DFT results

Al3GaN2As2 (#35) was studied in N12, where its density of states within about 0.2 eV of the Fermi level equals 0.182 states/eV per atom. Li2SrGeSe2S2 (#42) was studied in HSE06 hybrid DFT, where its computed band gap equals 2.75 eV. Within DFT (PBEsol), Ta5Rh (#123) is found to have an elastic constant C33 of 310.9 GPa, an elastic constant C44 of 80.11 GPa, a Poisson's ratio (Hill average) of 0.366, a longitudinal speed of sound in a polycrystal of 4.362 km/s, a transverse speed of sound in a polycrystal of 2.004 km/s and an elastic Debye temperature of 261.8 K. Within rev-vdW-DF2, ScAlRh2 (#225) (lattice fixed to that of ScZrRh2) is found to have a lowest optical phonon at the zone centre (negative if imaginary) of 131.3 cm⁻¹. Zn5S2SeTe2 (#8) (biaxially strained by +2% in the (001) plane) was studied in HSE06 hybrid DFT (remark: without LO-TO splitting), where its highest zone-center phonon frequency equals 300 cm-1. Within LAK, AlSnO3 (#162) is found to have a computed smallest direct gap of 2.958 eV. Within GFN1-xTB (tight binding), ordered Sn0.5Ge0.5 (#216) (at 2 gigapascals) is found to have a volume of 27.5 Å³/atom. Within DFT (PBEsol), CsSiS3 (#2) is found to have a formation energy of -0.94 eV/atom.